Simulation summary

baddeleyite-type HfO2, pair made of substitutional Sn on the Hf site and substitutional Sn on the Hf site, charge +1, spin 1/2, about C1 symmetry, nucleus: O with 2 Sn at 2.05 to 2.10 Å and 1 Hf at 2.10 Å, 2.7 Å from the atom with the most spin by HSE06 (remark: the sign means little, as η is near 1) → e²qQ/h for ¹⁷O 3.55 MHz, η_EFG 0.91
monoclinic Ga2O3, pair made of substitutional Al on the Ga site and substitutional Fe on the Ga site, charge +1, spin 2, on the Ga site with 6 O at a mean 2.00 Å and the Ga site with 6 O at a mean 2.00 Å, about C1 symmetry, nucleus: O with 1 Fe at 1.86 Å, 1 Ga at 1.90 Å and 1 Al at 1.99 Å, 1.86 Å from the atom with the most spin by r²SCAN on HSE06 geometries (remark: the ground state is unsure; the sign means little, as η is near 1) → e²qQ/h for ¹⁷O 5.11 MHz
theta-Al2O3, pair made of substitutional Hf on the Al site and an Al vacancy, charge -1, spin 1/2, on the Al site with 4 O at a mean 1.77 Å and the Al site with 6 O at a mean 1.93 Å, about Cs symmetry, nucleus: O with 4 Al at 1.80 to 2.07 Å, 2.62 Å from the atom with the most spin, mean of 2 alike by r²SCAN on HSE06 geometries → e²qQ/h for ¹⁷O -0.90 MHz, Voronoi spin population of the atom 0.036 electrons
monoclinic ZrO2, pair made of substitutional Cl on the O site and an O interstitial, charge -2, spin 1/2, on the O site with 3 Zr at a mean 2.09 Å, about C1 symmetry, nucleus: O with 4 Zr at 2.12 to 2.28 Å, 2.12 Å from the atom with the most spin by r²SCAN on HSE06 geometries → e²qQ/h for ¹⁷O -0.37 MHz, Voronoi spin population of the atom 0.061 electrons
rutile (TiO2), substitutional Ta on the Ti site, charge 0, spin 1/2, about C2v symmetry, nucleus: O with 3 Ti at 1.86 to 2.03 Å, 2.03 Å from the atom with the most spin, mean of 2 alike, the lower in isotropic coupling's size of 2 such by DD-PBE0 on HSE06 geometries (remark: the defect's images may have set the spin's place; the sign means little, as η is near 1) → e²qQ/h for ¹⁷O 1.13 MHz
hafnon (HfSiO4), pair made of substitutional F on the O site and an O vacancy, charge -2, spin 1/2, about Cs symmetry, nucleus: O with 1 Si at 1.75 Å and 2 Hf at 2.08 to 2.20 Å, 3.91 Å from the atom with the most spin, mean of 2 alike by HSE06 (remark: the sign means little, as η is near 1) → e²qQ/h for ¹⁷O -3.05 MHz, η_EFG 0.91